Calculated properties

compound, space group, system, theory, remark, result
hexagonal PtAg₅, #189, -, r2SCAN, -, average DOS within approximately ±0.2 eV of the Fermi level 0.271 states/eV per atom
monoclinic Au₂HgSiSTeSe₂, #8, -, optPBE-vdW, doubtful: it relaxed to a cell whose proportions differ from the given one's by over 8%, ΔEf -0.13 eV per atom
tetragonal Sr₅Se₄Te(001) slab, #87, 6.3 Å film, r2SCAN, -, electron affinity χ 1.95 eV
NbRh5In4, P4/mmm, -, MACE-MPA-0 (machine-learned potential), without LO-TO splitting, top zone-centre optical mode 176 cm^-1
cubic K₄I₃Cl, #221, -, MS2, doubtful: it includes the strain energy of another functional's geometry, mixing energy relative to KCl and KI in the Fm3̄m structure 35.79 meV per atom
hexagonal SrPdTe, #194, "neutral Pd on the Te site, 24-atom cell, from the pure elements", OFR2, doubtful: it includes the strain energy of another functional's geometry, ΔEf 2.71 eV
YLuO3, R-3, "(0001) surface, 14.9 Å film", PBEsol, -, computed Eg 2.25 eV
trigonal Ba₃Sc₂ZrO₉, #164, "Lu incorporated on the Sc sublattice, 1 in 4", r2SCAN, -, ΔE_sub 0.22 eV
HfZrNb2Sn2, I4mm, "(100) surface, 8.0 Å film", r²SCAN+SOC, -, average DOS within approximately ±0.2 eV of the Fermi level 1.117 states/eV per atom
tetragonal BeZnS₂, #122, "neutral Be vacancy, 32-atom cell", r2SCAN, "doubtful: the moment doesn't fit the electron count, so bands are partly filled on this k-mesh", total spin magnetic moment of the cell 1.788 μB; largest atomic spin magnetic moment 0.228 μB
SrB2PtO6, R-3, "Co substituting for B, 1 in 8", r²SCAN+rVV10, -, total spin magnetic moment of the cell 4 μB; largest atomic spin magnetic moment 2.826 μB
monoclinic Pd₈AgZn₂(100) slab, #12, 6.5 Å film, optPBE-vdW, doubtful: it includes the strain energy of another functional's geometry, surface energy σ 1.54 J/m^2
orthorhombic YSc₆GaN₈, #25, "neutral interstitial N, 32-atom cell", HSE06, -, computed largest Eg near the Fermi energy 0.506 eV; computed gap between the highest occupied and lowest unoccupied levels 0.000 eV
hexagonal Hf₃ZrIn₃(0001) slab, #176, 12.5 Å film, optB88-vdW, -, work function φ 4.45 eV
tetragonal NbFeNi₂(100) slab, #139, 9.0 Å film, PBEsol, -, average DOS within approximately ±0.2 eV of the Fermi level 0.989 states/eV per atom; spin polarization near EF -27.62 %; largest atomic spin magnetic moment 2.781 μB
Sc2ZnVO6, P1, -, r²SCAN+rVV10, -, largest atomic spin magnetic moment 0.790 μB
orthorhombic Cu₆InSi, #25, "neutral Cu vacancy (site 3 of 4), 32-atom cell", PBEsol, -, average DOS within approximately ±0.4 eV of the Fermi level 0.306 states/eV per atom
monoclinic Cd₈Se₃Te₅, #8, "neutral Cd vacancy (site 4 of 5), 32-atom cell", HSE06, "doubtful: a hybrid seldom loses a moment, so this one has probably kept a false state from its start", computed largest Eg near the Fermi energy 1.333 eV; computed gap between the highest occupied and lowest unoccupied levels 0.000 eV; total spin magnetic moment of the cell 0.000 μB; largest atomic spin magnetic moment 0.000 μB
tetragonal ScCu₆Si₂, #123, -, HISS, -, average DOS within approximately ±0.4 eV of the Fermi level 0.266 states/eV per atom
La2Ir4CuGa3, P-4m2, -, HSEsol, -, average DOS within approximately ±0.4 eV of the Fermi level 0.324 states/eV per atom
La3Pd, Cmcm, -, HISS, -, average DOS within approximately ±0.4 eV of the Fermi level 1.077 states/eV per atom
hexagonal Y₃RhGa₃Si₂, #189, -, PBEsol+DMFT, -, largest lasting magnetic moment of any d shell in the paramagnetic regime 0.028 μB; highest instantaneous on-site magnetic moment of the d electrons 1.194 μB; QP mass enhancement 1.012
trigonal TaW₃S₇Te, #156, "neutral interstitial S, 36-atom cell, from the pure elements", HSE06+D3(BJ), doubtful: it includes the strain energy of another functional's geometry, ΔEf -0.49 eV
VMn2Al5, I4/mmm, "(100) surface, 7.6 Å film", PBEsol, -, computed Eg 0.00 eV